Computed values

Q: What does ωB97X-D3(BJ) give for the gas-phase oxidative addition Ru(CH2CHCH2)2 + SiH2Cl2 → Ru(CH2CHCH2)2(SiH2Cl)Cl?
A: The Hirshfeld charge q_Ru in reactant 1 is 0.36 e, the reacting Si-Cl bond distance in reactant 2 is 2.04 angstrom, the BO_Mayer(Si–Cl) of the reacting bond in reactant 2 is 1.18 and the Hirshfeld charge on Si in the second reactant is 0.35 e.